First-principles data

PBEsol ΔSCF on r²SCAN+rVV10 geometries predicts that a surface Zn atom (bonded to 3 O, and to O of the adsorbate; 2.7 Å below the adsorbate-free surface's top heavy atom) beside intact adsorbed H2O2 on bare non-crystalline InGaZnO$_4$ (coverage 0.86 per nm²) (remark: its lab check passed, but had no case like this; one small patch, and a learned potential made the glass; at best metastable, as a reacted form is lower) has a Zn 2p3/2 core-level shift with respect to the substrate line of 0.14 eV.